Calculated properties

Task: estimate the DFT (r2SCAN) result for the (110) surface of NiSn6Bi (C2/m) (17.1 Å film).
Answer: density of states within about 0.2 eV of the Fermi level 0.416 states/eV per atom

Q: What does DFT (r2SCAN) give for Ni1 Si2 (Fm-3m, No. 225)?
A: The density of states within about 0.2 eV of the Fermi level is 0.272 states/eV per atom and the mean Fermi velocity is 6.645 10⁵ m/s.

Task: estimate the DFT (r2SCAN) result for a (10-10) slab of Hf2 Si1 (P-62m, No. 189) (slab thickness = 18.8 Å).
Answer: density of states within about 0.2 eV of the Fermi level 0.587 states/eV per atom

Task: estimate the rMS-RPBEl result for a (100) slab of As1 Ca1 P1 Pd2 (I4mm, No. 107) (slab thickness = 4.2 Å).
Answer: density of states within about 0.2 eV of the Fermi level 0.315 states/eV per atom

Task: estimate the DFT-PBEsol result for a (11-20) slab of C2 Mo3 N2 Ta1 (P-6m2, No. 187) (slab thickness = 5.8 Å).
Answer: density of states within about 0.2 eV of the Fermi level 0.661 states/eV per atom

Task: estimate the WC result for Pt2Pd5 (C2/m).
Answer: density of states within about 0.2 eV of the Fermi level 1.998 states/eV per atom

Q: What does r2SCAN+rVV10 give for In1 Pd4 Sb3 (Imm2, No. 44)?
A: The density of states within about 0.2 eV of the Fermi level is 0.420 states/eV per atom.

Task: estimate the HISS result for Fe5 Ir1 (P4/mmm, No. 123).
Answer: density of states within about 0.2 eV of the Fermi level 0.334 states/eV per atom, spin polarisation near the Fermi level -38.39 % and largest spin moment on one atom 3.401 μB

Q: What does DFT (r2SCAN) give for Co2 Mo3 Ru1 Si3 (P3m1, No. 156)?
A: The density of states within about 0.2 eV of the Fermi level is 0.593 states/eV per atom.

Q: What does hybrid DFT (HSE06) give for the (100) surface of RuRhNi2 (I-4m2) (7.2 Å film)?
A: The density of states within about 0.2 eV of the Fermi level is 1.021 states/eV per atom.

Task: estimate the DFT (r2SCAN) result for Mo2 V1 (Cmcm, No. 63).
Answer: density of states within about 0.2 eV of the Fermi level 0.511 states/eV per atom

Q: What does BEEF-vdW give for Ga1 In2 Sr4 (R-3m, No. 166)?
A: The density of states within about 0.2 eV of the Fermi level is 0.943 states/eV per atom.

Q: What does DFT (r2SCAN) give for a (11-20) slab of In1 N1 Zr2 (R-3m, No. 166) (slab thickness = 9.8 Å)?
A: The density of states within about 0.2 eV of the Fermi level is 0.425 states/eV per atom.

Task: estimate the DFT (LDA) result for the (001) surface of Zr2NiGe2 (C2/m) (8.5 Å film).
Answer: density of states within about 0.2 eV of the Fermi level 0.999 states/eV per atom

Task: estimate the DFT (r2SCAN) result for a (11-20) slab of In1 Sb1 Sn1 (P3m1, No. 156) (slab thickness = 10.7 Å).
Answer: density of states within about 0.2 eV of the Fermi level 0.399 states/eV per atom

Task: estimate the LDA+SOC result for Au2 Cu1 Ti1 (P4/mmm, No. 123).
Answer: density of states within about 0.2 eV of the Fermi level 0.813 states/eV per atom, largest spin moment on one atom 0.083 μB and largest orbital moment on one atom, in size 0.003 μB

Task: estimate the hybrid DFT (HSE06) result for the (101) surface of Co3Pt2Al (P4/mmm) (10.4 Å film).
Answer: density of states within about 0.2 eV of the Fermi level 0.309 states/eV per atom, spin polarisation near the Fermi level -2.11 % and largest spin moment on one atom 2.493 μB

Q: What does HSE12s give for a (001) slab of Au3 Cu1 (Pmmn, No. 59) (slab thickness = 9.8 Å) (remark: doubtful)?
A: The density of states within about 0.2 eV of the Fermi level is 0.243 states/eV per atom.

Q: What does HSEsol+SOC give for the (100) surface of BaIrPdIn2 (P4/nmm) (7.0 Å film)?
A: The density of states within about 0.2 eV of the Fermi level is 0.558 states/eV per atom.

Q: What does DFT (r2SCAN) give for a (11-20) slab of Sc2 Y3 (R-3m, No. 166) (slab thickness = 3.4 Å)?
A: The density of states within about 0.2 eV of the Fermi level is 2.405 states/eV per atom.

Task: estimate the HISS result for a (001) slab of Ag2 Ga1 Zn8 (C2/m, No. 12) (slab thickness = 6.3 Å) (remark: doubtful).
Answer: density of states within about 0.2 eV of the Fermi level 0.199 states/eV per atom

Q: What does hybrid DFT (HSE06) give for Pt2Pd2Ni5 (C2/m)?
A: The density of states within about 0.2 eV of the Fermi level is 0.306 states/eV per atom, the spin polarisation near the Fermi level is -30.30 % and the largest spin moment on one atom is 1.301 μB.

Q: What does DFT (r2SCAN) give for the (10-11) surface of Mo3N2 (R-3m) (4.9 Å film)?
A: The density of states within about 0.2 eV of the Fermi level is 0.492 states/eV per atom.

Task: estimate the DFT-PBEsol result for Ni3C (P6322).
Answer: density of states within about 0.2 eV of the Fermi level 0.646 states/eV per atom

Q: What does r2SCAN+SOC give for a (110) slab of ordered YGa0.2Al0.8 (P4/mmm, No. 123) (slab thickness = 10.1 Å)?
A: The density of states within about 0.2 eV of the Fermi level is 0.553 states/eV per atom.

Q: What does DFT (LDA) give for the (100) surface of CrAl (P4/nmm) (11.9 Å film)?
A: The density of states within about 0.2 eV of the Fermi level is 0.691 states/eV per atom.

Task: estimate the DFT-PBEsol result for the (100) surface of TaSn2 (Fddd) (4.2 Å film).
Answer: density of states within about 0.2 eV of the Fermi level 1.002 states/eV per atom

Q: What does r2SCAN+D3(BJ) give for a sheet of Hf2ZrTaSe8 (Pm) (2 layers)?
A: The density of states within about 0.2 eV of the Fermi level is 0.299 states/eV per atom.

Q: What does DFT (r2SCAN) give for Ta2Ru (I4/mmm)?
A: The density of states within about 0.2 eV of the Fermi level is 0.869 states/eV per atom and the mean Fermi velocity is 3.849 10⁵ m/s.

Q: What does DFT-PBEsol give for a (110) slab of Pd1 Ti5 (P4/mmm, No. 123) (slab thickness = 4.1 Å)?
A: The density of states within about 0.2 eV of the Fermi level is 1.250 states/eV per atom.

Q: What does DFT (LDA) give for a nanosheet of Re1 Se4 Zr1 (C2/m, No. 12) (2-layer-thick film) (remark: doubtful: the cells may differ in a second way, such as a distortion that only some of them made, so their differences needn't come from the stated change)?
A: The density of states within about 0.2 eV of the Fermi level is 0.422 states/eV per atom.

Q: What does rMS-RPBEl give for a (010) slab of Al7 Ga2 W2 (C2/m, No. 12) (slab thickness = 12.2 Å)?
A: The density of states within about 0.2 eV of the Fermi level is 0.504 states/eV per atom.